Calculations on Zr5C2N3 in R-3m ((0001) biaxial strain, ε = +1.5%) with DFT (r2SCAN) yield an ε⊥ (normal to the (0001) plane) of -0.876 %.

With DFT (PBE), we obtain for CdMnO2 in R-3m ((0001) biaxial strain, ε = +2.25%) (remark: not the ground state) an ε⊥ (normal to the (0001) plane) of -2.239 %.

With DFT (r2SCAN), we obtain for MgCdGeSiO6 in R3 (-1.5% biaxial strain in the (0001) plane) an ε⊥ (normal to the (0001) plane) of 1.027 %.

Calculations on Cr5P4I4 in P3m1 ((0001) biaxial strain, ε = +1%) with DFT (PBEsol) yield an ε⊥ (normal to the (0001) plane) of -0.782 %.

With DFT (PBEsol), we obtain for GeSi2C2Sn in P3m1 ((0001) biaxial strain, ε = +0.75%) an ε⊥ (normal to the (0001) plane) of -0.276 %.

With rev-vdW-DF2, we obtain for ZrSnPtSe6 in R3 ((0001) biaxial strain, ε = +0.8%) an ε⊥ (normal to the (0001) plane) of -0.970 %.

Calculations on W2Mo2Se3Te5 in P3m1 ((0001) biaxial strain, ε = +1.6%) with rev-vdW-DF2 yield an ε⊥ (normal to the (0001) plane) of -0.757 %.

With DFT (PBE), we obtain for AlB2-type YB2 in P6/mmm (-2% biaxial strain in the (0001) plane) an ε⊥ (normal to the (0001) plane) of 1.017 %.

Calculations on B4 MgS ((0001) biaxial strain, ε = +0.8%) with DFT (PBEsol) yield an ε⊥ (normal to the (0001) plane) of -0.931 %.

Calculations on Sn3Si in P3m1 (-3% biaxial strain in the (0001) plane) with DFT (PBE) yield an ε⊥ (normal to the (0001) plane) of 1.913 %.

With DFT (r2SCAN), we obtain for Ta2NbMoP4 in P3m1 ((0001) biaxial strain, ε = +3%) an ε⊥ (normal to the (0001) plane) of -2.051 %.

With DFT (PBEsol), we obtain for TiWTaC3 in P3m1 (-1.5% biaxial strain in the (0001) plane) an ε⊥ (normal to the (0001) plane) of 1.262 %.

With DFT (r2SCAN), we obtain for ordered In0.75Ga0.25As in R3m ((0001) biaxial strain, ε = +0.8%) an ε⊥ (normal to the (0001) plane) of -0.442 %.

With DFT (PBEsol), we obtain for Li2TaNbO6 in R-3 ((0001) biaxial strain, ε = +0.8%) an ε⊥ (normal to the (0001) plane) of -0.580 %.

With DFT (PBEsol), we obtain for C3Si2 in R3m ((0001) biaxial strain, ε = +0.5%) an ε⊥ (normal to the (0001) plane) of -0.112 %.

With DFT (PBE), we obtain for ordered Ba0.5Sr0.5Pt5 in P6/mmm ((0001) biaxial strain, ε = +1%) an ε⊥ (normal to the (0001) plane) of -0.764 %.

With DFT (PBEsol), we obtain for ordered RuGe0.75Sn0.25 in R3 ((0001) biaxial strain, ε = +0.8%) an ε⊥ (normal to the (0001) plane) of -0.598 %.

Calculations on TiOF in R-3m ((0001) biaxial strain, ε = -0.5%) with DFT (PBEsol) yield an ε⊥ (normal to the (0001) plane) of 0.813 %.

With DFT (r2SCAN), we obtain for Au5CuSn6 in P-3m1 ((0001) biaxial strain, ε = +1.6%) an ε⊥ (normal to the (0001) plane) of -0.935 %.

With DFT (PBE), we obtain for TiO2 in P3221 (+1.6% biaxial strain in the (0001) plane) an ε⊥ (normal to the (0001) plane) of -2.119 %.

With PBE+D3(BJ), we obtain for NbWS3Te in P3m1 ((0001) biaxial strain, ε = -0.8%) an ε⊥ (normal to the (0001) plane) of 0.226 %.

With PBE+D3(BJ), we obtain for InGa7Se8 in P3m1 (-1.5% biaxial strain in the (0001) plane) an ε⊥ (normal to the (0001) plane) of 0.953 %.

With DFT (PBE), we obtain for GdYO2 in R3m (-2% biaxial strain in the (0001) plane) an ε⊥ (normal to the (0001) plane) of 1.553 %.

With DFT (PBEsol), we obtain for Zn2SnGeO6 in R3 ((0001) biaxial strain, ε = +0.8%) an ε⊥ (normal to the (0001) plane) of -0.715 %.

Calculations on YCo3 in R-3m ((0001) biaxial strain, ε = -2.4%) with DFT (PBEsol) yield an ε⊥ (normal to the (0001) plane) of 2.215 %.

Calculations on CoAgCu in P3m1 (-3% biaxial strain in the (0001) plane) with DFT (PBEsol) (remark: doubtful) yield an ε⊥ (normal to the (0001) plane) of 2.268 %.

With DFT (PBEsol), we obtain for Al5PAs4 in R3m (-0.5% biaxial strain in the (0001) plane) an ε⊥ (normal to the (0001) plane) of 0.275 %.

With DFT (PBE), we obtain for Co5Cu in P-6m2 ((0001) biaxial strain, ε = +3%) an ε⊥ (normal to the (0001) plane) of -1.787 %.

Calculations on pyrargyrite (Ag3SbS3) ((0001) biaxial strain, ε = -1.2%) with DFT-LDA yield an ε⊥ (normal to the (0001) plane) of 2.099 %.

With DFT (PBEsol), we obtain for rhombohedral BaTiO3 in R3m ((0001) biaxial strain, ε = +2%) an ε⊥ (normal to the (0001) plane) of -0.596 %.

With DFT (PBE), we obtain for InGaAs2 in P3m1 (-1.5% biaxial strain in the (0001) plane) an ε⊥ (normal to the (0001) plane) of 0.669 %.

Calculations on Cd2Zn6S7Se in P3m1 ((0001) biaxial strain, ε = +0.8%) with DFT (PBEsol) (remark: doubtful) yield an ε⊥ (normal to the (0001) plane) of -0.502 %.